{"formula": "Ni₂LaGe", "sg": "R-3m, rhombohedral", "xc": "r²SCAN", "interband part of Im ε(ω) at a photon energy of 0.5 eV": 39, "interband part of Im ε(ω) at a photon energy of 0.75 eV": 29, "interband part of Im ε(ω) at a photon energy of 1 eV": 21, "interband part of Im ε(ω) at a photon energy of 1.25 eV": 19, "interband part of Im ε(ω) at a photon energy of 1.5 eV": 26, "interband part of Im ε(ω) at a photon energy of 2 eV": 14}
{"formula": "Ca2PtAu3Ge4", "sg": "P-4m2", "xc": "r²SCAN", "interband part of Im ε(ω) at a photon energy of 0.5 eV": 83, "interband part of Im ε(ω) at a photon energy of 0.75 eV": 45, "interband part of Im ε(ω) at a photon energy of 1 eV": 33, "interband part of Im ε(ω) at a photon energy of 1.25 eV": 19, "interband part of Im ε(ω) at a photon energy of 1.5 eV": 14, "interband part of Im ε(ω) at a photon energy of 2 eV": 9.6}
{"formula": "PdTi₂N", "sg": "R3m, rhombohedral", "xc": "r²SCAN", "interband part of Im ε(ω) at a photon energy of 3 eV": 16, "interband part of Im ε(ω) at a photon energy of 5 eV": 9.2}
{"formula": "Al₄IrLa", "sg": "Pmma, orthorhombic", "xc": "r²SCAN", "interband part of Im ε(ω) at a photon energy of 0.5 eV": 11, "interband part of Im ε(ω) at a photon energy of 0.75 eV": 21, "interband part of Im ε(ω) at a photon energy of 1 eV": 21, "interband part of Im ε(ω) at a photon energy of 1.25 eV": 28, "interband part of Im ε(ω) at a photon energy of 1.5 eV": 33, "interband part of Im ε(ω) at a photon energy of 2 eV": 29}
{"formula": "Al₃ZnCu₄", "sg": "Pmma, orthorhombic", "xc": "r²SCAN", "interband part of Im ε(ω) at a photon energy of 3 eV": 14, "interband part of Im ε(ω) at a photon energy of 5 eV": 6.1}
{"formula": "Pt₃Y₂GeSi₄", "sg": "P-4m2, tetragonal", "xc": "r²SCAN", "interband part of Im ε(ω) at a photon energy of 3 eV": 16, "interband part of Im ε(ω) at a photon energy of 5 eV": 8.6}
{"formula": "Sn₈IrSr₂", "sg": "P4/mmm, tetragonal", "xc": "r²SCAN", "interband part of Im ε(ω) at a photon energy of 3 eV": 12, "interband part of Im ε(ω) at a photon energy of 5 eV": 6.1}
{"formula": "MnAgSe₂", "sg": "P-3m1, trigonal", "xc": "r²SCAN", "interband part of Im ε(ω) at a photon energy of 0.5 eV": 59, "interband part of Im ε(ω) at a photon energy of 0.75 eV": 35, "interband part of Im ε(ω) at a photon energy of 1 eV": 11, "interband part of Im ε(ω) at a photon energy of 1.25 eV": 7.7, "interband part of Im ε(ω) at a photon energy of 1.5 eV": 4.7, "interband part of Im ε(ω) at a photon energy of 2 eV": 3.9}
{"formula": "La₅AsSe₄", "sg": "I4/mmm, tetragonal", "xc": "r2SCAN+rVV10", "interband part of Im ε(ω) at a photon energy of 3 eV": 3.0, "interband part of Im ε(ω) at a photon energy of 5 eV": 7.0}
{"formula": "Ni₂YbGe", "sg": "P6₃/mmc, hexagonal", "xc": "r²SCAN", "interband part of Im ε(ω) at a photon energy of 3 eV": 8.1, "interband part of Im ε(ω) at a photon energy of 5 eV": 6.6}
{"formula": "Ti5Si", "sg": "P-62m", "xc": "r²SCAN", "interband part of Im ε(ω) at a photon energy of 3 eV": 17, "interband part of Im ε(ω) at a photon energy of 5 eV": 7.7}
{"formula": "Sr2Pd6GaAs", "sg": "R-3m", "xc": "r²SCAN", "interband part of Im ε(ω) at a photon energy of 0.5 eV": 40, "interband part of Im ε(ω) at a photon energy of 0.75 eV": 50, "interband part of Im ε(ω) at a photon energy of 1 eV": 39, "interband part of Im ε(ω) at a photon energy of 1.25 eV": 26, "interband part of Im ε(ω) at a photon energy of 1.5 eV": 20, "interband part of Im ε(ω) at a photon energy of 2 eV": 16}
{"formula": "Al₄Rh₃", "sg": "R-3m, rhombohedral", "xc": "r²SCAN", "interband part of Im ε(ω) at a photon energy of 0.5 eV": 45, "interband part of Im ε(ω) at a photon energy of 0.75 eV": 39, "interband part of Im ε(ω) at a photon energy of 1 eV": 24, "interband part of Im ε(ω) at a photon energy of 1.25 eV": 14, "interband part of Im ε(ω) at a photon energy of 1.5 eV": 12, "interband part of Im ε(ω) at a photon energy of 2 eV": 17}
{"formula": "A15 Cr₃Ge", "xc": "r²SCAN", "interband part of Im ε(ω) at a photon energy of 0.5 eV": 62, "interband part of Im ε(ω) at a photon energy of 0.75 eV": 32, "interband part of Im ε(ω) at a photon energy of 1 eV": 30, "interband part of Im ε(ω) at a photon energy of 1.25 eV": 29, "interband part of Im ε(ω) at a photon energy of 1.5 eV": 31, "interband part of Im ε(ω) at a photon energy of 2 eV": 25}
{"formula": "Sr2NiCu3Ge4", "sg": "P-4m2", "xc": "r²SCAN", "interband part of Im ε(ω) at a photon energy of 3 eV": 7.9, "interband part of Im ε(ω) at a photon energy of 5 eV": 8.0}
{"formula": "PtY₂Sb", "sg": "Amm2, orthorhombic", "xc": "r2SCAN+rVV10", "interband part of Im ε(ω) at a photon energy of 0.5 eV": 13, "interband part of Im ε(ω) at a photon energy of 0.75 eV": 16, "interband part of Im ε(ω) at a photon energy of 1 eV": 12, "interband part of Im ε(ω) at a photon energy of 1.25 eV": 13, "interband part of Im ε(ω) at a photon energy of 1.5 eV": 12, "interband part of Im ε(ω) at a photon energy of 2 eV": 16}